Relaxed structures from a DFT study of Co substituting for Ni at the Σ9 (221)[1-10] symmetric tilt grain boundary in CsCl-type NiAl

They can include metastable forms and reference structures, such as a clean host or a free molecule. Learned potentials proposed many of the starting structures, and made any amorphous part.

A bicrystal and its third vector (Al84CoNi83, net moment 0.6 μB), relaxed in r2SCAN:
168
Lattice="6.075 6.075 0.0026 -6.075 6.075 0.0026 0 0.012 27.7074" pbc="T T T"
Al -4.051 4.294 0.307
Al -0.001 4.295 0.306
Al 4.049 4.295 0.309
Ni -0.001 2.112 1.28
Ni -4.051 6.524 1.346
Ni -0.001 6.524 1.344
Ni 4.049 6.524 1.344
Ni -2.026 8.187 1.285
Ni 2.024 8.187 1.282
Al -2.026 5.59 2.28
Al 2.024 5.589 2.282
Al -0.001 11.664 2.282
Al -2.027 2.745 2.738
Al 2.023 2.745 2.741
Ni -4.052 4.21 2.736
Ni -0.002 4.211 2.735
Ni 4.048 4.211 2.738
Al -0.002 8.82 2.741
Ni -0.002 1.596 3.655
Ni -2.026 7.671 3.66
Ni 2.023 7.67 3.656
Al -4.051 6.268 4.007
Al -0.002 6.267 4.005
Al 4.049 6.267 4.005
Ni -2.027 4.815 4.529
Ni 2.023 4.815 4.532
Ni -0.001 10.89 4.532
Al -0.002 3.527 5.034
Al -2.026 9.602 5.039
Al 2.023 9.601 5.036
Ni -2.027 2.171 5.435
Ni 2.023 2.172 5.438
Ni -0.001 8.246 5.437
Al -0.002 0.81 5.95
Al -2.026 6.885 5.955
Al 2.024 6.884 5.953
Ni -4.051 5.549 6.401
Ni -0.002 5.549 6.405
Ni 4.049 5.549 6.407
Al -2.027 4.193 6.909
Al 2.023 4.194 6.912
Al -0.001 10.267 6.911
Ni -0.001 2.838 7.397
Ni -2.027 8.913 7.402
Ni 2.023 8.911 7.399
Al -4.052 7.574 7.843
Al -0.002 7.575 7.84
Al 4.049 7.575 7.84
Ni -0.001 0.144 8.359
Ni -2.028 6.219 8.364
Ni 2.023 6.22 8.364
Al -4.052 4.87 8.783
Al -0.002 4.872 8.786
Al 4.049 4.872 8.788
Ni -2.026 3.553 9.297
Ni 2.023 3.552 9.301
Ni -0.002 9.628 9.3
Al -0.001 2.135 9.772
Al -2.027 8.21 9.777
Al 2.023 8.211 9.776
Ni -4.052 6.853 10.165
Ni -0.002 6.859 10.163
Ni 4.048 6.859 10.163
Al -2.026 5.591 10.881
Al 2.023 5.593 10.879
Al -0.003 11.666 10.883
Ni -4.051 4.127 11.085
Ni 0.003 4.124 11.085
Ni 4.044 4.124 11.087
Al -2.028 2.821 11.638
Al 2.023 2.813 11.648
Al 0 8.896 11.641
Ni -0.008 1.722 12.284
Ni -2.021 7.796 12.289
Ni 2.023 7.8 12.303
Ni -4.052 6.198 12.472
Ni -0.01 6.186 12.472
Ni 4.057 6.187 12.472
Al -0.005 3.821 13.57
Al -2.044 5.775 13.636
Al 2.023 5.76 13.615
Al -2.024 9.896 13.575
Al 2.023 9.909 13.577
Al 0.015 11.85 13.639
Al -4.052 7.858 14.182
Al 0.004 7.871 14.159
Al 4.042 7.871 14.159
Ni -2.014 3.971 15.125
Ni 2.023 3.984 15.13
Ni -0.015 10.046 15.127
Co -4.052 5.646 15.22
Ni -0.002 5.646 15.199
Ni 4.048 5.646 15.201
Al 0.006 0.528 16.129
Al -2.035 6.603 16.134
Al 2.023 6.593 16.132
Al -0.007 3.366 16.598
Ni -4.051 7.991 16.604
Ni -0.001 7.967 16.588
Ni 4.048 7.967 16.588
Al -2.021 9.441 16.603
Al 2.023 9.44 16.57
Ni -2.043 4.524 17.489
Ni 2.024 4.51 17.501
Ni 0.015 10.599 17.492
Al -4.052 5.928 17.853
Al -0.004 5.919 17.852
Al 4.051 5.919 17.854
Ni -0.005 1.303 18.382
Ni -2.023 7.378 18.387
Ni 2.023 7.374 18.379
Al -2.03 2.592 18.878
Al 2.023 2.591 18.896
Al 0.002 8.667 18.881
Ni -0.008 3.945 19.28
Ni -2.02 10.02 19.285
Ni 2.024 10.021 19.29
Al -2.028 5.306 19.795
Al 2.023 5.302 19.798
Al -0.001 11.381 19.798
Ni -4.052 6.641 20.259
Ni -0.001 6.642 20.253
Ni 4.048 6.643 20.253
Al -0.002 1.925 20.759
Al -2.026 8 20.764
Al 2.023 7.998 20.758
Ni -2.027 3.279 21.244
Ni -0.002 9.354 21.247
Ni 2.023 3.278 21.259
Al -4.052 4.615 21.686
Al -0.003 4.616 21.683
Al 4.048 4.616 21.686
Ni -2.028 5.971 22.205
Ni 2.023 5.971 22.206
Ni -0.002 12.046 22.207
Al -4.052 7.32 22.641
Al -0.002 7.322 22.635
Al 4.048 7.322 22.635
Ni -0.002 2.564 23.148
Ni 2.023 8.638 23.147
Ni -2.028 8.639 23.153
Al -2.027 3.981 23.622
Al 2.023 3.983 23.628
Al -0.002 10.056 23.625
Ni -4.052 5.335 24.004
Ni -0.003 5.337 24
Ni 4.048 5.337 24.003
Al -0.002 0.525 24.724
Al -2.027 6.6 24.729
Al 2.023 6.6 24.726
Ni -4.052 8.067 24.944
Ni -0.003 8.066 24.939
Ni 4.048 8.066 24.939
Al -0.002 3.303 25.488
Al -2.026 9.378 25.493
Al 2.023 9.376 25.49
Ni -2.027 4.393 26.145
Ni 2.024 4.394 26.149
Ni -0.001 10.468 26.148
Ni -4.051 5.997 26.314
Ni -0.001 5.997 26.312
Ni 4.049 5.997 26.315
Al -2.026 2.295 27.424
Al 2.024 2.296 27.427
Al -0.002 8.37 27.426
Al -0.002 0.356 27.467
Al -2.026 6.431 27.473
Al 2.024 6.431 27.47

A bicrystal and its third vector (Al28CoNi27, net moment 0.5 μB), relaxed in r2SCAN:
56
Lattice="4.05 0 0 2.025 6.0749 0.0086 0.0001 0.0394 27.6746" pbc="T T T"
Al 4.049 4.302 0.308
Ni 2.025 0.456 1.343
Ni 4.05 2.118 1.281
Al 2.025 5.595 2.28
Al 2.025 2.75 2.743
Ni 4.05 4.218 2.738
Ni 4.05 1.599 3.657
Al 2.025 0.198 4.004
Ni 2.025 4.82 4.529
Al 4.05 3.53 5.035
Ni 2.025 2.175 5.437
Al 4.05 0.815 5.953
Ni 4.05 5.552 6.403
Al 2.025 4.199 6.91
Ni 4.05 2.846 7.398
Al 2.025 1.503 7.84
Ni 4.05 0.151 8.361
Al 4.05 4.882 8.785
Ni 2.025 3.557 9.297
Al 4.05 2.14 9.767
Ni 2.025 0.792 10.175
Al 2.025 5.593 10.88
Ni 4.05 4.125 11.076
Al 2.025 2.832 11.647
Ni 4.05 1.716 12.267
Ni 2.025 0.104 12.476
Al 4.05 3.832 13.561
Al 2.025 5.781 13.642
Al 2.025 1.772 14.157
Ni 2.025 3.96 15.092
Co 4.05 5.644 15.216
Al 4.05 0.576 16.103
Ni 2.025 1.936 16.577
Al 4.05 3.404 16.572
Ni 2.025 4.575 17.439
Al 4.05 5.969 17.83
Ni 4.05 1.36 18.356
Al 2.025 2.654 18.857
Ni 4.05 4.001 19.257
Al 2.025 5.355 19.762
Ni 2.025 0.623 20.22
Al 4.05 1.979 20.731
Ni 2.025 3.33 21.226
Al 4.05 4.67 21.655
Ni 2.025 6.023 22.17
Al 2.025 1.299 22.606
Ni 4.05 2.62 23.118
Al 2.025 4.039 23.593
Ni 4.05 5.39 23.975
Al 4.05 0.582 24.69
Ni 2.025 2.052 24.906
Al 4.05 3.357 25.46
Ni 2.025 4.456 26.112
Ni 4.05 6.059 26.284
Al 4.05 0.419 27.435
Al 2.025 2.358 27.393
